Simulation summary

- elementary step SiH3Cl* + * → SiH3* + Cl* on Mo(110): optB88-vdW//rev-vdW-DF2 (remark: the same calculation in rev-vdW-DF2 missed its lab check; it probably has a faster way to split; the saddle is mainly another motion than the bond's breaking) reaction barrier measured from the adsorbed reactant 0.32 eV, apparent activation barrier, referenced to the gas-phase reactant -2.01 eV
- elementary step CHC(CF3)O* + * → CC(CF3)O* + H* on Rh(211): optB88-vdW//rev-vdW-DF2 (remark: the same calculation in rev-vdW-DF2 missed its lab check) reaction barrier measured from the adsorbed reactant 0.19 eV